{"compound": "C13H6HgN4OS2", "space_group": "C2/c", "method": "r²SCAN+rVV10", "magnitude of e²qQ/h at the S site [MHz]": 32.8, "frequency of the uppermost S NQR line [MHz]": 18.8}
{"compound": "BiScO3", "space_group": "Pnma", "method": "DFT (r2SCAN)", "dNN(Sc–O) [Å]": 2.06, "dNN(Bi–O) [Å]": 2.16}